monoclinic C₅H₅ClCuN₂O₃ (space group C2/c, No. 15) / r2SCAN+rVV10 / spacing between the uppermost valence band and the next one of like spin 0.00 eV
triclinic Br₆CuI₂K (space group P1̄, No. 2) / r2SCAN+rVV10 / V/N 34.1 Å³/atom